DFT-r2SCAN gives the CsCl-type LaAg (100) surface (Pm-3m, #221) (terminated by half a plane of Ag over La) an isotropic surface stress f (tensile positive) of 0.5 N/m.
DFT-r2SCAN predicts that the GdCd2 (10-11) surface (P6/mmm, #191) (terminated by Cd over Gd) has an isotropic surface stress f (tensile positive) of 0.6 N/m.
DFT-r2SCAN predicts that the A15 V3Si (100) surface (terminated by half a plane of V over V2Si) has an isotropic surface stress f (tensile positive) of 2.5 N/m.
DFT-r2SCAN predicts that the Y5Ni2Bi (001) surface (I4/mcm, #140) (terminated by half a plane of Bi over 2 Y) has an isotropic surface stress f (tensile positive) of 0.3 N/m.
DFT-r2SCAN gives the TiNbFe4 (110) surface (F-43m, #216) (terminated by half a plane of Fe over TiNbFe2) an isotropic surface stress f (tensile positive) of 1.6 N/m.
r2SCAN+U predicts that the Rb2Ni(H2P2O7)2·2H2O (001) surface (P-1, #2) (terminated by O over HO) has an isotropic surface stress f (tensile positive) of 0.4 N/m.
DFT-r2SCAN predicts that the (101) surface of V5Si3 (I4/mcm) (ending in V over Si) has an isotropic surface stress f (tensile positive) of 0.6 N/m.
DFT-r2SCAN gives the ZrRh2Pt (111) surface (P4/mmm, #123) (terminated by ZrRh2Pt over ZrRh2Pt) an isotropic surface stress f (tensile positive) of 2.0 N/m.
DFT-r2SCAN predicts that the Sr2ZnAl3 (010) surface (Cm, #8) (terminated by Sr2ZnAl3 over Sr2ZnAl3) has an isotropic surface stress f (tensile positive) of 1.0 N/m.
r2SCAN+rVV10 predicts that the (211) surface of BaSe (Pm-3m) (ending in half a plane of BaSe over BaSe) has an isotropic surface stress f (tensile positive) of 1.8 N/m.
DFT-r2SCAN gives the Chevrel phase CaMo6S8 (11-20) surface (terminated by S over S) an isotropic surface stress f (tensile positive) of 0.9 N/m.
DFT-r2SCAN gives the BaLaSi2 (100) surface (Cmcm, #63) (terminated by BaLaSi2 over BaLaSi2) an isotropic surface stress f (tensile positive) of 0.7 N/m.
DFT-r2SCAN gives the (001) surface of SrCo2Ge2 (I4/mmm) (ending in half a plane of Sr over Ge) an isotropic surface stress f (tensile positive) of 0.9 N/m.
DFT-r2SCAN gives the Mg13Al14 (310) surface (Im-3m, #229) (terminated by Al over 2 Al (out of MgAl3), Mg, Mg2Al2, MgAl (out of MgAl3) and 2 Mg) an isotropic surface stress f (tensile positive) of 0.8 N/m.
r2SCAN+rVV10 gives the BaBAsS4 (001) surface (Pnma, #62) (terminated by Ba over 2 S) an isotropic surface stress f (tensile positive) of 0.1 N/m.
DFT-r2SCAN gives the cubic Laves phase LaAl2 (100) surface (Fd-3m, #227) (terminated by half a plane of La over 2 Al) an isotropic surface stress f (tensile positive) of 0.8 N/m.